Relaxed structures from a DFT study of interstitial Li near the interface of SiO2 on Si3N4

They can include metastable forms and reference structures, such as a clean host or a free molecule. Learned potentials proposed many of the starting structures, and made any amorphous part.

A periodic cell (H22LiN162O150Si194, charge +1), relaxed in HSE06:
529
Lattice="11.3 11.3 0 -11.3 11.3 0 0.0291 0.0511 25.4063" pbc="T T T"
O -5.009 10.142 0.138
O 6.295 10.15 0.14
Si -4.43 8.628 0.246
Si 6.853 8.63 0.252
Si -8.083 9.714 0.323
Si 3.214 9.733 0.313
O -0.804 10.594 0.327
O 10.494 10.596 0.316
N 1.783 17.771 0.338
O -2.295 5.91 0.357
N 1.791 6.477 0.352
N -0.583 7.874 0.435
O -2.289 17.197 0.362
N -0.595 19.159 0.412
Si -1.674 2.265 0.694
Si -1.67 13.558 0.704
O 4.997 5.922 0.791
N -7.115 8.356 0.822
N 4.195 8.372 0.814
O 4.996 17.207 0.781
O -0.222 2.955 0.944
N 1.676 9.27 0.882
N 1.662 20.561 0.854
O -0.223 14.261 0.954
Si 1.149 2.034 1.06
N -7.529 11.137 1.083
N 3.774 11.149 1.093
Si 1.147 13.336 1.073
Si -5.174 16.098 1.085
Si 6.137 16.092 1.081
N -3.005 3.105 1.299
Si 3.476 3.839 1.328
Si -5.794 10.912 1.285
Si 5.504 10.915 1.289
N -3.007 14.403 1.292
Si 3.484 15.131 1.332
Si -1.292 6.621 1.411
Si -1.297 17.913 1.422
N -5.038 12.34 1.618
N 6.267 12.34 1.625
O -8.746 13.847 1.673
O 2.556 13.847 1.681
N -6.213 14.816 1.722
N 5.092 14.813 1.723
N -4.677 7.963 1.827
N 6.625 7.968 1.833
N -2.04 12.179 1.828
N 9.258 12.178 1.817
Si -0.681 11.133 1.887
Si 10.616 11.143 1.884
N -0.099 5.513 2.006
Si 1.521 6.139 1.974
N -0.097 16.813 2.004
Si 1.523 17.437 1.97
Si -3.531 12.902 2.076
Si 7.772 12.905 2.08
N 0.676 0.887 2.209
N 0.673 12.19 2.217
N 2.712 4.967 2.339
N 2.713 16.268 2.331
N -4.189 5.286 2.429
Si -6.266 8.418 2.383
Si 5.029 8.421 2.381
N -4.187 16.587 2.425
Si 1.302 9.197 2.579
Si 1.295 20.495 2.568
Si -5.786 13.459 2.723
Si 5.518 13.457 2.73
Si -3.266 3.899 2.813
N -6.1 10.059 2.799
N 5.201 10.06 2.803
Si -3.268 15.197 2.808
N -0.325 21.073 2.833
N -2.153 7.113 2.896
H -1.031 9.062 2.949
N -0.319 9.777 2.854
Si -7.549 11.023 2.884
Si 3.752 11.024 2.889
N -2.153 18.414 2.896
Si -3.906 6.925 2.955
Si -3.91 18.226 2.958
H -1.041 20.365 2.951
N 1.472 7.548 3.081
N 1.471 18.848 3.07
N -4.229 13.849 3.411
N 7.074 13.85 3.416
Si -0.323 4.621 3.461
H 3.617 6.893 3.472
N -8.925 10.184 3.499
N 2.38 10.188 3.514
Si -0.322 15.919 3.461
H 3.622 18.188 3.472
N -6.999 12.568 3.627
N 4.304 12.569 3.634
N 0.872 3.424 3.737
N -1.811 3.848 3.744
N -6.899 7.489 3.691
N 4.401 7.487 3.689
N 0.874 14.726 3.736
N -1.812 15.15 3.739
Si 0.705 1.693 3.826
Si 2.376 4.239 3.849
Si 0.705 12.994 3.834
Si 2.378 15.539 3.845
H -1.567 1.893 4.113
H -1.574 13.179 4.108
N -0.841 1.272 4.434
N -0.839 12.58 4.448
Si -1.648 6.72 4.532
Si -1.648 18.018 4.536
N -0.143 5.998 4.643
N -4.48 7.383 4.576
N 6.819 7.38 4.578
N -0.141 17.3 4.638
N 2.409 5.665 4.731
Si 1.341 6.918 4.728
N 2.413 16.968 4.723
Si 1.342 18.219 4.724
N -9.342 12.436 4.893
N 1.957 12.441 4.902
N 3.426 3.522 4.991
N 3.427 14.825 4.989
N -2.871 5.558 5.103
Si -9.412 10.713 5.094
Si 1.889 10.716 5.103
Si -7.78 13.16 5.104
Si 3.521 13.161 5.107
N -2.868 16.857 5.104
Si -6.06 7.204 5.161
Si 5.237 7.203 5.16
H -3.887 13.761 5.205
H 7.418 13.761 5.205
Si -2.275 4.027 5.463
Si -2.275 15.324 5.46
N 0.322 10.41 5.673
N 0.32 21.707 5.664
N -2.04 7.778 5.844
Si -1.021 11.605 5.781
Si 10.277 11.605 5.774
N -2.041 19.078 5.842
Si -3.519 6.851 5.918
Si -3.52 18.149 5.919
Si 3.305 4.986 5.96
N 4.865 5.66 6.016
N -3.24 14.012 5.96
N 8.063 14.012 5.962
Si 3.305 16.288 5.957
N 4.865 16.962 6.015
N 1.857 7.693 6.214
N -8.232 10.138 6.229
N 3.068 10.14 6.239
N 1.856 18.994 6.208
N -2.383 10.678 6.272
N 8.916 10.678 6.269
H -0.47 5.023 6.379
H -5.751 10.666 6.417
H 5.549 10.666 6.423
H -0.464 16.313 6.376
N -6.24 8.272 6.552
N 5.06 8.271 6.552
N -1.14 4.319 6.664
N -7.127 12.829 6.678
N 4.174 12.831 6.682
N -1.137 15.612 6.658
Si -7.948 8.52 6.795
Si 3.352 8.52 6.798
Si -2.009 9.082 6.894
Si -2.011 20.383 6.892
Si -7.023 11.127 6.965
Si 4.277 11.128 6.971
N -0.571 0.849 7.308
N -0.573 12.147 7.317
N 2.282 5.165 7.371
N -4.303 6.553 7.391
Si 0.35 10.635 7.381
N 2.279 16.465 7.366
Si -5.511 16.568 7.429
Si 5.789 16.569 7.429
N -4.302 17.852 7.391
Si 0.35 21.935 7.373
Si -3.834 13.786 7.551
Si 7.467 13.788 7.552
N -5.24 14.84 7.646
N 6.061 14.842 7.648
Si 1.832 6.788 7.743
N -3.611 9.158 7.734
N 7.689 9.159 7.732
Si -3.324 10.893 7.745
Si 7.975 10.894 7.743
Si 1.83 18.088 7.74
Si -4.976 8.133 7.848
Si 6.323 8.132 7.848
N -0.545 9.279 7.95
N -4.509 12.166 7.911
N 6.792 12.169 7.913
N -0.545 20.581 7.944
N -9.673 11.504 8.133
N 1.628 11.505 8.14
Si -6.625 13.842 8.083
Si 4.676 13.844 8.085
Si -1.048 3.795 8.249
Si -1.049 15.093 8.247
N 0.585 3.156 8.266
N 3.167 7.688 8.325
N 0.584 14.456 8.268
N 3.165 18.988 8.322
Si 0.53 1.492 8.404
Si 0.53 12.792 8.41
N -2.373 2.712 8.504
N -2.374 14.011 8.504
Si 1.957 4.06 8.629
Si 1.956 15.361 8.627
N -7.09 10.84 8.691
N 4.211 10.842 8.697
N 4.905 5.54 8.847
N 4.902 16.841 8.846
N 0.586 6.947 8.94
N -8.035 14.383 8.876
N 3.265 14.385 8.877
N 0.583 18.248 8.936
N -2.427 11.16 9.183
N 8.875 11.16 9.18
Si -5.641 11.666 9.229
Si 5.66 11.669 9.232
Si 0.24 8.6 9.299
Si 0.238 19.901 9.294
Si 4.301 7.013 9.438
Si -8.711 10.967 9.425
Si 2.59 10.968 9.43
Si 4.298 18.315 9.437
N -5.683 8.144 9.459
N 5.62 8.144 9.459
N -1.076 4.855 9.595
Si -1.893 12.755 9.579
Si 9.407 12.755 9.576
N -1.079 16.157 9.59
H -6.023 16.281 9.605
H 5.274 16.283 9.604
N -6.209 13.153 9.701
N 5.092 13.156 9.704
N 1.69 9.546 9.862
N 1.689 20.846 9.858
N -0.213 1.262 9.961
N -0.213 12.563 9.968
H -1.922 4.828 10.144
H -1.923 16.126 10.141
N 1.712 4.828 10.161
Si 0.25 5.738 10.204
N 1.711 16.131 10.159
Si 0.248 17.039 10.199
N -4.836 10.647 10.292
N 6.467 10.647 10.293
Si -7.737 13.594 10.41
Si 3.562 13.595 10.411
Si -3.251 11.178 10.673
Si 8.052 11.177 10.67
N -8.894 12.292 10.659
N 2.406 12.293 10.664
Si -5.428 9.136 10.838
Si 5.873 9.136 10.838
N -0.392 8.678 10.891
N -0.395 19.978 10.886
N 3.868 6.49 11.03
H -2.496 7.034 11.04
N -2.859 12.874 10.975
N 8.441 12.873 10.973
N 3.864 17.793 11.03
H -2.501 18.337 11.042
Si 2.932 5.02 11.346
Si 2.928 16.322 11.345
Si 0.652 0.856 11.361
Si 0.652 12.155 11.367
Si 1.177 9.208 11.461
Si 1.173 20.509 11.457
N -7.627 14.774 11.706
N 3.67 14.776 11.705
N -0.125 6.25 11.84
Si -1.323 7.534 11.768
N -0.128 17.551 11.836
Si -1.324 18.835 11.765
O -4.246 8.742 11.915
O 7.056 8.742 11.916
N -6.822 9.166 11.909
N 4.48 9.167 11.909
N -2.591 10.755 12.225
N 8.712 10.755 12.223
Si -7.534 7.635 12.313
Si 3.771 7.634 12.313
N -10.351 10.674 12.265
N 0.952 10.674 12.271
N 2.045 8.015 12.398
N 2.04 19.317 12.398
Si -2.214 12.467 12.485
Si 9.088 12.468 12.482
N -0.508 1.592 12.586
N -0.51 12.889 12.592
O 2.242 5.418 12.775
O 2.236 16.718 12.774
Si 1.161 6.615 12.931
O -5.689 16.036 12.938
O 5.606 16.041 12.934
Si 1.156 17.917 12.928
Si -3.854 9.934 12.994
Si 7.447 9.936 12.991
N -5.204 11.058 13.028
N 6.097 11.058 13.028
Si -6.768 14.832 13.249
Si 4.533 14.833 13.245
N -1.687 8.161 13.319
Si -6.679 10.237 13.307
Si 4.621 10.238 13.307
N -1.679 19.463 13.32
H -1.117 8.975 13.52
O -8.029 11.114 13.507
O 3.272 11.115 13.513
H -1.12 20.288 13.509
O -5.886 13.538 13.586
O 5.417 13.54 13.581
N 4.668 7.053 13.75
O -3.252 12.936 13.667
O 8.049 12.937 13.663
N -6.648 7.052 13.755
Si -9.591 10.748 13.782
Si 1.71 10.744 13.79
Si -5.292 5.964 13.914
O -3.847 6.753 13.893
Si -4.784 12.443 13.948
Si 6.518 12.445 13.945
Si -5.282 17.262 13.913
O -3.834 18.052 13.897
Si 0.123 1.886 14.122
Si 0.123 13.182 14.128
O 1.183 3.093 14.196
O 1.189 14.385 14.195
O 0.847 6.884 14.511
Si -2.885 7.94 14.517
O 0.842 18.186 14.511
Si -2.879 19.244 14.517
O 3.602 3.73 14.609
N -3.724 9.441 14.644
N 7.583 9.444 14.642
O -10.355 11.878 14.608
O 0.941 11.872 14.617
O 3.605 15.029 14.608
O 1.518 9.429 14.677
O 1.509 20.736 14.675
N -6.445 9.547 14.893
N 4.862 9.547 14.892
O -1.037 2.15 15.194
Si -6.782 7.922 15.241
Si 4.529 7.92 15.238
O -1.032 13.466 15.202
O -5.105 5.167 15.324
O -5.089 16.465 15.324
Si 2.246 3.297 15.414
Si 2.253 14.588 15.41
Si 1.531 19.331 15.446
Si 1.541 8.023 15.452
O -4.898 11.831 15.462
O 6.404 11.833 15.46
Si -5.007 10.193 15.62
Si 6.298 10.195 15.615
O 3.061 7.634 15.823
O 3.047 18.946 15.834
O -2.187 7.757 15.96
O -2.179 19.066 15.966
O -5.676 7.401 16.335
O 5.641 7.403 16.329
O -8.881 13.185 16.251
O 2.427 13.182 16.253
O 1.543 15.673 16.448
O 1.536 4.376 16.451
Si -4.97 5.976 16.711
Si -4.963 17.275 16.711
Si -1.042 1.982 16.79
O -0.804 5.788 16.838
Si -1.044 13.291 16.797
O 0.837 8.238 16.881
O -0.783 17.105 16.852
O 0.814 19.556 16.876
Si -2.002 6.791 17.237
O -5.137 9.968 17.234
O 6.179 9.966 17.23
O 8.768 12.843 17.162
O -2.534 12.859 17.166
Si -1.998 18.093 17.236
O 0.094 0.948 17.271
O -3.482 6.106 17.34
O 0.098 12.27 17.28
O -3.471 17.408 17.345
Si 0.218 4.667 17.394
Si -9.599 12.203 17.374
Si 1.703 12.196 17.373
Si 0.228 15.965 17.383
O -0.696 3.355 17.525
O -9.321 10.576 17.5
O 1.977 10.576 17.487
O -0.701 14.67 17.535
O -5.817 16.432 17.749
O 5.473 16.429 17.75
Si 1.23 9.25 18.097
Si 1.235 20.551 18.09
O -6.604 14.097 18.388
O 4.698 14.09 18.395
Si -3.316 13.091 18.547
Si 7.986 13.09 18.538
Si -5.451 10.773 18.608
Si 5.858 10.766 18.604
O -4.011 14.553 18.597
O 7.289 14.55 18.583
O -1.64 7.514 18.657
O -0.195 9.693 18.734
O -4.446 11.999 18.707
O 6.857 11.996 18.71
O -9.023 12.868 18.736
O 2.284 12.865 18.736
Si -5.485 15.215 18.739
Si 5.817 15.211 18.732
O -1.628 18.806 18.675
O -6.904 11.466 18.761
O 4.404 11.453 18.762
O -0.164 20.981 18.803
O 0.601 5.09 18.891
O 0.628 16.391 18.89
Si -7.459 12.944 19.136
Si 3.847 12.929 19.134
O 2.11 8.405 19.193
O 2.105 19.664 19.176
Si -1.315 8.845 19.542
Si -1.303 20.128 19.562
O -2.239 12.804 19.71
O 9.055 12.802 19.71
O -2.73 9.582 19.777
O 8.611 9.576 19.84
O -5.256 9.839 19.927
O 6.071 9.827 19.917
O 3.854 6.576 20.224
O -5.544 15.93 20.179
O 5.758 15.922 20.178
O 3.802 17.809 20.228
Si 0.749 4.972 20.49
Si 2.515 7.476 20.478
Si 0.763 16.232 20.475
Si 2.515 18.76 20.458
O 1.85 3.812 20.724
O -7.372 13.404 20.68
O 3.937 13.384 20.684
O 1.876 15.113 20.732
O 1.326 6.44 20.914
Si -3.923 9.845 20.853
Si 7.374 9.848 20.873
O 1.261 17.754 20.954
Si 4.85 5.613 21.085
O -0.694 8.751 21.052
Si 4.856 16.892 21.092
O -0.669 19.987 21.113
Si -2.325 12.287 21.237
Si 8.956 12.308 21.239
O -0.637 4.548 21.28
O -0.62 15.909 21.322
Si 3.14 3.243 21.511
O -3.629 11.329 21.492
O 7.664 11.334 21.504
Si 3.166 14.519 21.523
O -1.057 11.368 21.617
O 10.227 11.359 21.597
O 2.876 8.46 21.725
O 2.841 19.741 21.71
O -2.332 2.413 22.036
O 4.005 4.539 21.961
O 5.817 6.522 21.987
O -5.522 6.553 21.971
O -4.036 8.715 22.009
O 7.274 8.715 22.025
O -2.326 13.717 22.02
O 4.024 15.816 21.978
Si -0.461 9.957 22.139
Li -0.078 18.439 22.238
Si -0.469 21.295 22.16
O -10.188 10.263 22.384
O 1.116 10.264 22.372
Si -1.249 3.563 22.453
Si -1.258 14.85 22.461
O -8.638 13.764 22.818
O 2.665 13.759 22.827
Si -4.491 7.409 22.874
Si 6.809 7.405 22.888
O -0.012 2.685 22.988
Si -9.12 9.196 22.965
Si 2.184 9.207 22.969
O 0.001 14.005 22.976
O -3.221 6.481 23.27
O -3.181 17.811 23.285
O -1.171 9.465 23.5
O -1.162 20.726 23.5
Si 1.406 2.947 23.68
O -1.966 4.338 23.682
O 1.448 4.623 23.749
Si 1.413 14.253 23.685
O -1.962 15.66 23.672
O 1.458 15.944 23.727
O 1.214 19.395 23.737
O 1.272 8.15 23.798
O 3.671 6.548 24.013
O 3.672 17.851 24.014
O -8.101 9.775 24.069
O 3.215 9.83 24.067
Si -2.967 5.366 24.433
N -5.19 7.789 24.393
N 6.111 7.779 24.4
Si -2.977 16.668 24.444
Si 2.532 5.509 24.587
Si 2.552 16.801 24.592
H -1.754 13.142 24.731
H 9.532 13.142 24.725
O 1.491 1.891 24.906
O 1.486 13.21 24.914
O -4.375 4.762 25.015
O -4.383 16.07 25.012
Si -6.587 7.163 25.143
Si 4.697 7.165 25.141
Si -1.341 9.274 25.091
Si -1.357 20.577 25.109
O 3.346 4.241 25.187
O 3.339 15.522 25.184
O 8.427 8.894 25.348
Si 1.072 7.995 25.389
O -2.861 8.894 25.354
Si 1.06 19.282 25.379
